DFT results

| formula | symmetry | theory | near-Fermi-level density of states (DOS, window half-width ≈ 0.4 eV) [states/eV per atom] |
|---|---|---|---|
| LuNi4Cd | F-43m, No. 216 | hybrid DFT (HSE06) | 0.453 |